{"compound": "monoclinic GeSiN2O", "space_group": "Cc", "system": "biaxial ε_∥ = -3%, (001) plane", "method": "DFT (PBE)", "remark": "doubtful", "strain energy per atom [meV per atom]": 18.27}
{"compound": "hexagonal NbPBr", "space_group": "P-6m2", "method": "optB88-vdW", "density of states within about 0.4 eV of the Fermi energy [states/eV per atom]": 0.693}
{"compound": "TiMoN2", "space_group": "P-3m1", "method": "WC", "density of states within about 0.2 eV of the Fermi energy [states/eV per atom]": 0.266}
{"compound": "orthorhombic SiO2", "space_group": "Pna21", "system": "-0.8% [001] uniaxial strain", "method": "DFT (PBEsol)", "unit-cell parameter a [angstrom]": 5.098, "length of lattice vector b [angstrom]": 7.036, "c [angstrom]": 4.999, "ρ [g/cc]": 2.226, "average nearest-neighbour interatomic distance [angstrom]": 1.619, "shortest bond length from O to its first coordination sphere [angstrom]": 1.619, "experiment": "unstrained SiO2 (low moganite, C2/c): density = 2.62 g/cm³ (298 K, crystallographic)"}
{"compound": "WC-type VN", "space_group": "P-6m2", "method": "vdW-DF-cx", "lowest zone-center optical phonon frequency (negative if imaginary) [cm⁻¹]": 578.4}
{"compound": "cubic Y4Sb2Te3", "space_group": "P-43m", "method": "DFT-LDA", "remark": "doubtful: it includes the strain energy of another functional's geometry", "E_f [eV atom⁻¹]": -0.71}
{"compound": "Sr2Cu2SiGe", "space_group": "Pmm2", "system": "-1% biaxial strain in the (001) plane", "method": "DFT (PBEsol)", "density of states within about 0.2 eV of the Fermi energy [states/eV per atom]": 0.595, "strain energy per atom [meV per atom]": 1.328, "average of the two in-plane principal stresses (tension taken as positive) [GPa]": -0.840}
{"compound": "Ga2SeS", "system": "ultrathin sheet", "method": "DFT (PBEsol)", "lowest zone-center optical phonon frequency (negative if imaginary) [cm⁻¹]": 60.77}
{"compound": "GeSi4C5", "space_group": "R3m", "method": "DFT (PBE)", "ρ [g/cc]": 3.756, "average nearest-neighbour interatomic distance [angstrom]": 1.900, "unit-cell parameter a [angstrom]": 3.129, "c [angstrom]": 38.33, "⟨d⟩ from the Ge site to its 4 NNs [angstrom]": 1.957}
{"compound": "trigonal Cr4TiCN4", "space_group": "P3m1", "method": "DFT (PBE)", "ρ [g/cc]": 6.331, "average nearest-neighbour interatomic distance [angstrom]": 2.033, "unit-cell parameter a [angstrom]": 2.726, "c [angstrom]": 13.20, "⟨d⟩ from the Cr site to its 6 NNs [angstrom]": 2.028}
{"compound": "orthorhombic FeCoNi2B2", "space_group": "Fmm2", "system": "+1.5% shear, axes [100] and [010]", "method": "DFT (PBE)", "net spin moment [Bohr magnetons per atom]": 0.53}
{"compound": "tetragonal TaTeF2", "space_group": "P4/mmm", "method": "WC", "remark": "without LO-TO splitting", "highest optical phonon frequency at Γ [cm⁻¹]": 550}